First-principles data

dehydrated a-SiO2 (strained, exposed Si sites, 1.4 free OH nm⁻²), C atom (bonded to H, O and 2 C) of intact adsorbed AlMe2(OiPr), coverage 0.69 per nm²
functional: HSE06 ΔSCF on r²SCAN+rVV10 geometries
remark: not checked against measurements; one small patch, and a learned potential made the glass; the surface is metastable, as it has a lower form; at best metastable, as a reacted form is lower
C 1s core-level shift with respect to C bound to H, O and 2 C in gas-phase dimethylaluminum isopropoxide: 0.94 eV

adsorbate-free Mo (110) facet, C atom (in C4H12N2Sn; bonded to 3 H and N; one of 4 alike) of reacted Sn(NMe2)4 (split into C4H12N2Sn (on Mo) and 2 × C2H6N (on Mo)), coverage 0.89 per nm²
functional: r²SCAN ΔSCF on r²SCAN+rVV10 geometries
remark: not checked against measurements; other products may be lower; the hole is probably overscreened in this small cell; a charge-transfer final state, so the main line may lie higher
ΔBE(C 1s) relative to C bound to 3 H and N in TDMASn vapor after adding the pre-adsorption work function φ: -0.20 eV
final-state (screening) part of the C 1s shift (relative to C bonded to 3 H and N in gaseous Sn(NMe2)4, after adding the adsorbate-free surface's work function): -1.57 eV

(111) surface of iridium with 25% of its fcc hollows occupied by oxygen in a 2×2 superstructure, C atom (bonded to H, 2 C and Co; one of 5 alike) of intact adsorbed CoCp(CO)2, coverage 0.98 per nm²
functional: PBEsol ΔSCF on r²SCAN+rVV10 geometries
remark: not checked against measurements; partly dissociated, with a bond stretched by over 18%; at best metastable, as a reacted form is lower; a bond of the surface opens
core-level C 1s binding-energy shift (relative to C bonded to H, 2 C and Co in gaseous CoCp(CO)2, after adding the adsorbate-free surface's work function): -1.31 eV

sapphire (Al2O3), complex of a C-for-Al substitution and a C-for-O substitution (CAl–CO), charge -3, atom: C with 1 C at 1.25 Å and 3 Al at 1.96 to 2.11 Å, part of the defect
functional: r²SCAN ΔSCF
remark: such values missed their lab check; less sure, as charge may have moved towards the hole
C 1s core-level binding energy shift relative to substitutional C on the Al site in charge state +1: -10.97 eV
final-state component of the C 1s CLS (vs. C_Al with q = +1): -0.31 eV

adsorbate-free Ru (0001) facet, C atom (bonded to N and 2 C, and to Ru of the surface; C-N 1.38 Å, C-C 1.42 to 1.46 Å, C-surface Ru 2.19 Å) of intact adsorbed benzotriazole, coverage 0.99 per nm²
functional: PBEsol ΔSCF on r²SCAN+rVV10 geometries
remark: not checked against measurements
core-level C 1s binding-energy shift (relative to C bonded to N and 2 C in gaseous benzotriazole, 1.38, 1.40 and 1.41 Å from its heavy neighbours, after adding the adsorbate-free surface's work function): -0.62 eV

Cl–Si(100)(2×1) with one Si–Cl bond per dimer atom, C atom (in C3H6O2; bonded to 3 H and C) of reacted EtCOOH (inserted into a surface Si-Si bond), coverage 0.85 per nm²
functional: PBEsol ΔSCF on r²SCAN+rVV10 geometries
remark: not checked against measurements; other products may be lower
core-level C 1s binding-energy shift (relative to C bonded to 3 H and C in gaseous EtCOOH): -0.75 eV

bare Rh(111), C atom (bonded to H and 2 C, and to Rh of the surface; one of 4 alike) of intact adsorbed benzotriazole, coverage 1.01 per nm²
functional: r²SCAN ΔSCF on r²SCAN+rVV10 geometries
remark: not checked against measurements
core-level C 1s binding-energy shift (relative to C bonded to H and 2 C in gaseous benzotriazole, 1.38 and 1.39 Å from its heavy neighbours, after adding the adsorbate-free surface's work function): -1.30 eV
initial-state part of the C 1s shift (relative to C bonded to H and 2 C in gaseous benzotriazole, 1.38 and 1.39 Å from its heavy neighbours, after adding the adsorbate-free surface's work function): 1.42 eV
final-state (screening) part of the C 1s shift (relative to C bonded to H and 2 C in gaseous benzotriazole, 1.38 and 1.39 Å from its heavy neighbours, after adding the adsorbate-free surface's work function): -2.72 eV

hydroxylated monoclinic HfO2(-111), with 2.3 terminal OH and 2.3 bridging OH per nm², C atom (bonded to 3 H and Al; C-Al 1.98 Å) of intact adsorbed AlMe2Cl, coverage 0.76 per nm²
functional: PBEsol ΔSCF on r²SCAN+rVV10 geometries
remark: not checked against measurements
C 1s XPS chemical shift vs. gas-phase Al(CH3)2Cl (its C bonded to 3 H and Al): -1.64 eV